Q: What does r2SCAN+rVV10 give for the etch step (*N)SiF3 + HF(g) → *NH + SiF4(g) (HF breaking the last Si-N back bond, with a neighbouring group of the surface as the proton's relay; once the site has reacted with 2 HF) on amorphous Si3N4 with 4.3 NH2 and 4.3 NH per nm² (at the Si that starts bonded to F at 1.57, F at 1.58, F at 1.59 and N at 1.68 Å, whose 1.68 Å bond breaks, 1.16 nm² cell) (remark: its edge-sharing tetrahedra may be unusually reactive; one patch of a glass that a learned potential made; one site of one small amorphous model; the reference surface relaxed to a lower form; the surface is metastable, as it has a lower form)?
A: The minimum of the two new N-H bond lengths in the product is 1.01 Å and the newly formed N-H bond distance in the relaxed product, longer of two is 1.03 Å.